Simulation summary

## Pd8Cu (I4/mmm)
r2SCAN results
field gradient Vzz (Cu): -0.75 ×10²¹ V/m²
field gradient's asymmetry (Cu): 0.00
quadrupole coupling size (Cu): 4.01 MHz
highest NQR line (Cu): 2.00 MHz